First-principles data

At the GGA-PBEsol level, rhombohedral BiScCd2O6 (R3, No. 146) shows a volume per atom of 13.0 Å³/atom.